DFT results

HfTi4Cr2N7 (R3m); DFT-PBE; total magnetic moment per atom: 0.32 μB/atom